DFT results

At the r2SCAN meta-GGA level, Ti7Co6Sn7 (space group R3) shows an energy of formation of -0.3 eV/atom.
At the r2SCAN meta-GGA level, the (0001) surface plane of Hf$_6$N (space group R-3, #148) shows a work function of 4.5 eV.